Simulation summary

| Crystal | Space group | Method | Enthalpy of formation [eV per atom] |
|---|---|---|---|
| tetragonal Al$_4$AgNi$_3$ | P4/mmm, #123 | r2SCAN+rVV10 | -0.51 |